DFT results

| crystal | system | theory | remark | Bader charge on Ru in the ground state [e] | final-state Bader charge of Ru, including the core-hole charge [e] | initial-state ΔBE(Ru 3d5/2) range across like atoms (max − min) [eV] |
|---|---|---|---|---|---|---|
| (2×2)-O_hcp/Ru(0001) at θ_O = 0.25 | surface Ru atom (bonded to O and 9 Ru, and to In of the adsorbate; 1.2 Å below the adsorbate-free surface's top heavy atom; one of 3 alike) beside intact adsorbed InCl3, at a coverage of 0.99/nm² | r²SCAN on r²SCAN+rVV10 geometries | partly dissociated, with a bond stretched by over 18%; at best metastable, as a reacted form is lower | 0.19 | -0.12 | 0.14 |